[r2SCAN] Ba2LaF6 (space group Immm), at 300 K: lattice thermal conductivity (a) = 3.0 W/(m K), lattice thermal conductivity (b) = 2.9 W/(m K), lattice thermal conductivity (c) = 3.1 W/(m K)
[r2SCAN] NiCo4VS8 (space group R3m) (remark: without LO-TO splitting): top optical phonon = 518 cm-1
[r2SCAN] half-Heusler TiNiGe (space group F-43m): electronic permittivity = 19.8, ionic permittivity = 6.45, refractive index = 4.45, birefringence = 0.000, reflectance below the gap = 0.401, electronic polarisability = 9.13 Å³ per formula unit
[r²SCAN+U] Sr2FeF7 (space group P21/c, monoclinic): isochoric specific heat at 298 K = 0.596 J/(g K)